First-principles data

At the r²SCAN level, the GaCo$_4$Mn$_3$ (100) surface in I4/mmm (film 9.9 angstroms in thickness) shows a work function Φ of 4.50 eV.
According to SevenNet-l3i5 (machine-learned potential), NaF$_3$ in R$\bar{3}$m has a lowest zone-center optical phonon frequency (negative if imaginary) of 162.8 cm-1.